Task: estimate the r²SCAN+rVV10//rev-vdW-DF2 result for CNH adsorbed on Al-terminated γ-TiAl(110) (remark: the same calculation in rev-vdW-DF2 missed its lab check; the slab's lower magnetic state isn't used).
Answer: ΔE_form with CH4, NH3 and H2 gases as the energy reference 1.39 eV

Q: What does r²SCAN+rVV10//rev-vdW-DF2 give for CHCHCHCCCHO adsorbed on Mo(110) (remark: the same calculation in rev-vdW-DF2 missed its lab check)?
A: The ΔE_form with CH4, H2O and H2 gases as the energy reference is 4.79 eV.

Task: estimate the RPBE//rev-vdW-DF2 result for CH3NC(CH3)NC(ads) on NiAl(110) with Al/Ni termination (remark: the same calculation in rev-vdW-DF2 missed its lab check).
Answer: ΔE_form with CH4, NH3 and H2 gases as the energy reference 6.54 eV

Q: What does r2SCAN meta-GGA give for F on O's site in amorphous In-Ga-Zn oxide (In:Ga:Zn = 1:4:1) (at an O site originally bonded to Ga at 1.85 Å, Ga at 1.90 Å, Ga at 2.13 Å, Zn at 2.20 Å, Fermi level at the conduction band minimum, against ½F2 and ½O2) (remark: a learned potential made the glass; not checked against measurements; one site in one model)?
A: The energy of formation for charge state +1 is -0.71 eV.

Task: estimate the optB88-vdW//rev-vdW-DF2 result for atomic C adsorbed on Ru(0001) precovered with 5.9 N per nm² (1.02 nm² cell) (remark: the same calculation in rev-vdW-DF2 missed its lab check on clean surfaces).
Answer: formation energy (reference species: CH4(g), H2(g)) 2.22 eV and weakening of adsorption relative to the clean surface (positive if weaker) 1.07 eV

Task: estimate the r²SCAN+rVV10//rev-vdW-DF2 result for N(CH3)2 adsorbed on Si-terminated HfSi(210) (axes b < c < a) (remark: the same calculation in rev-vdW-DF2 missed its lab check).
Answer: ΔE_form with CH4, NH3 and H2 gases as the energy reference 1.24 eV

Q: What does r²SCAN+rVV10//rev-vdW-DF2 give for cyclic C(CHCH)CHCHCHCH adsorbed on the Co(0001) surface (remark: the same calculation in rev-vdW-DF2 missed its lab check)?
A: The formation energy (reference species: CH4(g), H2(g)) is 7.47 eV.

Task: estimate the optB88-vdW//rev-vdW-DF2 result for Zn(Me-amd) adsorbed on Cu(111) (Me-amd: N,N'-dimethylacetamidinate) (remark: the same calculation in rev-vdW-DF2 missed its lab check).
Answer: ΔEf [Zn(s), CH4(g), NH3(g), H2(g) reference] 3.59 eV